Relaxed structures from a DFT study of CH3 adsorbed on Ru(0001) precovered with 2.9 CH2CHCH2 per nm²

They can include metastable forms and reference structures, such as a clean host or a free molecule. Learned potentials proposed many of the starting structures, and made any amorphous part.

A slab (C10H18Ru64), relaxed in rev-vdW-DF2 with the first 32 atoms held:
92
Lattice="10.8425 0 0 -5.4212 9.3898 0 0 0 22.5" pbc="T T F"
Ru 0 1.565 6
Ru 2.711 1.565 6
Ru 5.421 1.565 6
Ru 8.132 1.565 6
Ru -1.355 3.912 6
Ru 1.355 3.912 6
Ru 4.066 3.912 6
Ru 6.777 3.912 6
Ru -2.711 6.26 6
Ru 0 6.26 6
Ru 2.711 6.26 6
Ru 5.421 6.26 6
Ru -4.066 8.607 6
Ru -1.355 8.607 6
Ru 1.355 8.607 6
Ru 4.066 8.607 6
Ru 1.355 0.783 8.138
Ru 4.066 0.783 8.138
Ru 6.777 0.783 8.138
Ru 9.487 0.783 8.138
Ru 0 3.13 8.138
Ru 2.711 3.13 8.138
Ru 5.421 3.13 8.138
Ru 8.132 3.13 8.138
Ru -1.355 5.477 8.138
Ru 1.355 5.477 8.138
Ru 4.066 5.477 8.138
Ru 6.777 5.477 8.138
Ru -2.711 7.825 8.138
Ru 0 7.825 8.138
Ru 2.711 7.825 8.138
Ru 5.421 7.825 8.138
Ru 5.441 6.267 10.249
Ru 0.007 1.565 10.259
Ru 2.712 1.558 10.25
Ru 5.433 1.562 10.274
Ru 8.138 1.562 10.264
Ru -1.346 3.899 10.268
Ru 1.37 3.921 10.273
Ru 4.069 3.903 10.267
Ru 6.785 3.907 10.272
Ru -2.702 6.257 10.259
Ru 0.001 6.256 10.271
Ru 2.704 6.264 10.258
Ru -4.055 8.604 10.284
Ru -1.348 8.604 10.275
Ru 1.363 8.604 10.279
Ru 4.071 8.609 10.28
Ru 1.386 0.791 12.34
Ru 6.753 0.778 12.31
Ru 2.692 3.1 12.345
Ru 5.444 3.129 12.332
Ru 0.024 3.164 12.32
Ru 1.346 5.443 12.305
Ru 6.773 5.45 12.319
Ru -1.341 5.466 12.322
Ru 2.721 7.83 12.338
Ru 5.41 7.838 12.332
Ru 4.062 0.816 12.352
Ru 9.487 0.779 12.372
Ru 8.127 3.125 12.376
Ru 4.043 5.466 12.361
Ru -2.722 7.813 12.38
Ru 0.032 7.819 12.382
C 2.718 1.602 14.057
C 5.379 4.79 14.168
C 4.153 6.983 14.175
C -1.267 6.999 14.321
C 9.437 2.315 14.391
H 6.355 5.319 14.368
H -1.254 5.872 14.36
H 5.12 7.537 14.371
C 9.508 0.888 14.533
H 1.838 1.062 14.492
H 3.636 1.103 14.468
H 2.701 2.633 14.498
H -0.442 2.877 14.46
C 8.234 3.085 14.54
C 4.187 5.563 14.476
C -2.555 7.621 14.529
C 0.015 7.612 14.541
H 5.421 3.777 14.614
H 3.313 7.544 14.627
H 10.454 0.479 14.903
H 8.352 4.103 14.926
H 0.821 6.938 14.857
H -3.332 6.957 14.921
H 8.622 0.415 14.974
H 7.382 2.55 14.976
H 3.377 5.111 15.054
H -2.535 8.583 15.05
H 0.023 8.581 15.052

A slab (C10H18Ru64), relaxed in rev-vdW-DF2 with the first 32 atoms held:
92
Lattice="10.8425 0 0 -5.4212 9.3898 0 0 0 22.5" pbc="T T F"
Ru 0 1.565 6
Ru 2.711 1.565 6
Ru 5.421 1.565 6
Ru 8.132 1.565 6
Ru -1.355 3.912 6
Ru 1.355 3.912 6
Ru 4.066 3.912 6
Ru 6.777 3.912 6
Ru -2.711 6.26 6
Ru 0 6.26 6
Ru 2.711 6.26 6
Ru 5.421 6.26 6
Ru -4.066 8.607 6
Ru -1.355 8.607 6
Ru 1.355 8.607 6
Ru 4.066 8.607 6
Ru 1.355 0.783 8.138
Ru 4.066 0.783 8.138
Ru 6.777 0.783 8.138
Ru 9.487 0.783 8.138
Ru 0 3.13 8.138
Ru 2.711 3.13 8.138
Ru 5.421 3.13 8.138
Ru 8.132 3.13 8.138
Ru -1.355 5.477 8.138
Ru 1.355 5.477 8.138
Ru 4.066 5.477 8.138
Ru 6.777 5.477 8.138
Ru -2.711 7.825 8.138
Ru 0 7.825 8.138
Ru 2.711 7.825 8.138
Ru 5.421 7.825 8.138
Ru -2.688 6.263 10.247
Ru 0.009 1.558 10.264
Ru 2.709 1.571 10.267
Ru 5.426 1.554 10.271
Ru 8.138 1.563 10.283
Ru -1.344 3.908 10.279
Ru 1.366 3.909 10.26
Ru 4.086 3.911 10.275
Ru 6.784 3.894 10.258
Ru 0.005 6.261 10.284
Ru 2.714 6.255 10.25
Ru 5.419 6.258 10.267
Ru -4.061 8.606 10.275
Ru -1.348 8.609 10.26
Ru 1.362 8.609 10.272
Ru 4.078 8.61 10.27
Ru 4.065 0.798 12.324
Ru 9.474 0.76 12.31
Ru 2.751 3.128 12.322
Ru 5.39 3.133 12.306
Ru 8.145 3.128 12.331
Ru -1.352 5.459 12.329
Ru 1.383 5.501 12.336
Ru 4.035 5.47 12.346
Ru -2.735 7.838 12.322
Ru 2.741 7.801 12.347
Ru 5.444 7.835 12.342
Ru 1.353 0.777 12.374
Ru 6.793 0.804 12.389
Ru 0 3.13 12.374
Ru 6.763 5.449 12.357
Ru -0.009 7.816 12.378
C 2.751 6.245 14.056
C -2.743 4.844 14.176
C -4.018 7.01 14.171
C 5.435 0.113 14.325
H 4.465 0.685 14.364
C 1.286 2.354 14.388
H -1.776 5.403 14.364
H -3.068 7.584 14.375
C 1.349 0.925 14.532
C 6.606 0.916 14.546
H 2.256 2.904 14.459
C 0.089 3.13 14.537
C 6.892 5.59 14.475
H 3.63 5.714 14.505
H 1.838 5.76 14.487
H 2.778 7.291 14.464
C -0.088 8.075 14.525
H 8.163 3.837 14.626
H 5.976 7.556 14.628
H 2.286 0.518 14.926
H 6.427 1.953 14.854
H 0.208 4.157 14.899
H -1.05 7.731 14.92
H 0.457 0.459 14.97
H -0.765 2.603 14.981
H 0.757 7.614 15.047
H 7.448 0.44 15.061
H 6.094 5.119 15.055

A slab (C10H18Ru64), relaxed in rev-vdW-DF2 with the first 32 atoms held:
92
Lattice="10.8425 0 0 -5.4212 9.3898 0 0 0 22.5" pbc="T T F"
Ru 0 1.565 6
Ru 2.711 1.565 6
Ru 5.421 1.565 6
Ru 8.132 1.565 6
Ru -1.355 3.912 6
Ru 1.355 3.912 6
Ru 4.066 3.912 6
Ru 6.777 3.912 6
Ru -2.711 6.26 6
Ru 0 6.26 6
Ru 2.711 6.26 6
Ru 5.421 6.26 6
Ru -4.066 8.607 6
Ru -1.355 8.607 6
Ru 1.355 8.607 6
Ru 4.066 8.607 6
Ru 1.355 0.783 8.138
Ru 4.066 0.783 8.138
Ru 6.777 0.783 8.138
Ru 9.487 0.783 8.138
Ru 0 3.13 8.138
Ru 2.711 3.13 8.138
Ru 5.421 3.13 8.138
Ru 8.132 3.13 8.138
Ru -1.355 5.477 8.138
Ru 1.355 5.477 8.138
Ru 4.066 5.477 8.138
Ru 6.777 5.477 8.138
Ru -2.711 7.825 8.138
Ru 0 7.825 8.138
Ru 2.711 7.825 8.138
Ru 5.421 7.825 8.138
Ru -1.332 3.912 10.248
Ru 4.068 3.905 10.241
Ru 8.138 1.547 10.251
Ru -0.008 1.565 10.291
Ru 2.715 1.564 10.262
Ru 5.43 1.567 10.274
Ru 1.367 3.92 10.295
Ru 6.774 3.915 10.265
Ru -2.705 6.259 10.271
Ru 0.007 6.257 10.276
Ru 2.714 6.264 10.269
Ru 5.436 6.269 10.266
Ru -4.06 8.606 10.265
Ru -1.36 8.614 10.267
Ru 1.366 8.609 10.268
Ru 4.072 8.607 10.27
Ru 1.356 0.762 12.317
Ru 6.775 0.799 12.303
Ru 0.026 3.08 12.342
Ru 5.393 3.14 12.342
Ru 2.742 3.152 12.343
Ru -1.367 5.459 12.311
Ru 4.096 5.462 12.338
Ru 6.768 5.496 12.308
Ru 0.005 7.833 12.313
Ru 5.409 7.824 12.308
Ru 4.097 0.769 12.382
Ru 9.518 0.839 12.384
Ru 8.11 3.162 12.359
Ru 1.352 5.473 12.388
Ru -2.719 7.799 12.384
Ru 2.73 7.859 12.385
C 4.123 3.951 14.035
C -1.084 2.122 14.259
C 8.324 4.225 14.284
C 1.342 7.128 14.321
H 0.357 7.673 14.35
H 1.775 0.456 14.446
H -0.191 2.799 14.418
H 3.198 3.46 14.445
H -1.602 4.845 14.434
C -2.705 9.244 14.38
C 3.949 0.591 14.537
C 8.477 2.8 14.469
H 5.002 3.417 14.484
H 4.143 4.992 14.457
C 1.253 5.703 14.536
C -2.849 7.827 14.548
C 2.502 7.951 14.538
H 7.44 4.7 14.733
H 2.308 8.984 14.848
H 9.944 1.22 14.866
H 0.29 5.351 14.919
H -3.836 7.466 14.858
H 4.773 0.031 14.994
H 3.843 1.588 14.971
H 7.679 2.253 14.98
H -2.015 7.301 15.029
H 2.098 5.249 15.064
H 3.348 7.488 15.059

A slab (C10H18Ru64), relaxed in rev-vdW-DF2 with the first 32 atoms held:
92
Lattice="10.8425 0 0 -5.4212 9.3898 0 0 0 22.5" pbc="T T F"
Ru 0 1.565 6
Ru 2.711 1.565 6
Ru 5.421 1.565 6
Ru 8.132 1.565 6
Ru -1.355 3.912 6
Ru 1.355 3.912 6
Ru 4.066 3.912 6
Ru 6.777 3.912 6
Ru -2.711 6.26 6
Ru 0 6.26 6
Ru 2.711 6.26 6
Ru 5.421 6.26 6
Ru -4.066 8.607 6
Ru -1.355 8.607 6
Ru 1.355 8.607 6
Ru 4.066 8.607 6
Ru 1.355 0.783 8.138
Ru 4.066 0.783 8.138
Ru 6.777 0.783 8.138
Ru 9.487 0.783 8.138
Ru 0 3.13 8.138
Ru 2.711 3.13 8.138
Ru 5.421 3.13 8.138
Ru 8.132 3.13 8.138
Ru -1.355 5.477 8.138
Ru 1.355 5.477 8.138
Ru 4.066 5.477 8.138
Ru 6.777 5.477 8.138
Ru -2.711 7.825 8.138
Ru 0 7.825 8.138
Ru 2.711 7.825 8.138
Ru 5.421 7.825 8.138
Ru 8.135 1.55 10.248
Ru 5.431 6.258 10.243
Ru -0.006 1.566 10.284
Ru 2.718 1.558 10.271
Ru 5.425 1.565 10.271
Ru -1.342 3.909 10.254
Ru 1.365 3.917 10.278
Ru 4.072 3.897 10.254
Ru 6.79 3.91 10.28
Ru -2.707 6.259 10.273
Ru 0.005 6.257 10.266
Ru 2.712 6.257 10.262
Ru -4.059 8.606 10.261
Ru -1.365 8.611 10.27
Ru 1.363 8.604 10.265
Ru 4.071 8.611 10.288
Ru 1.357 0.815 12.322
Ru 6.768 0.794 12.31
Ru 0.038 3.135 12.309
Ru 2.709 3.147 12.306
Ru 5.41 3.123 12.305
Ru -1.369 5.464 12.297
Ru 4.1 5.459 12.334
Ru 6.749 5.495 12.34
Ru 0 7.821 12.311
Ru 5.419 7.788 12.336
Ru 4.09 0.807 12.386
Ru 9.506 0.81 12.373
Ru 8.127 3.151 12.386
Ru 1.339 5.464 12.391
Ru -2.689 7.809 12.385
Ru 2.713 7.829 12.369
C 5.4 6.211 14.04
C 1.207 6.91 14.316
C 2.825 0.091 14.374
H 1.839 0.614 14.435
C 8.326 1.865 14.435
H 5.343 7.267 14.426
H 0.233 7.472 14.351
C 9.599 1.182 14.508
H 4.512 5.673 14.465
H 6.301 5.743 14.508
C 2.389 7.726 14.501
C -2.629 8.045 14.538
C 3.984 0.918 14.553
H 7.412 1.255 14.567
C 8.147 3.28 14.56
C 1.105 5.5 14.553
H -0.409 1.816 14.842
H 0.122 5.117 14.848
H 3.806 1.954 14.862
H 7.173 3.616 14.926
H 2.174 8.72 14.902
H 9.606 0.198 14.986
H 4.85 0.455 15.04
H -1.851 3.854 14.959
H 3.214 7.238 15.035
H -3.552 7.649 14.968
H -1.74 7.609 15.008
H 1.941 5.012 15.067
